{"formula": "gas-phase reaction Cu(mmp)2 → Cu(mmp) + mmp", "case": "mmp: 1-methoxy-2-methyl-2-propoxo", "xc": "ωB97M-V//PBE0-D3(BJ)", "remark": "not checked against measurements", "bond dissociation enthalpy at 298 K [kJ/mol]": 328.7, "Gibbs energy of reaction at 298 K and 1 bar [kJ/mol]": 262, "Gibbs energy of reaction at 500 K and 1 bar [kJ/mol]": 216, "Gibbs energy of reaction at 700 K and 1 bar [kJ/mol]": 170}
{"formula": "V2AlC", "sg": "P63/mmc", "case": "Cu migration by the vacancy mechanism, on Al's site, paired with a vacancy of Al", "xc": "optB86b-vdW on r²SCAN geometries", "remark": "the same calculation in r2SCAN missed its lab check; diffusion in real samples may be far faster", "activation energy of diffusion with equilibrium vacancies (against bulk Al) [eV]": 3.76}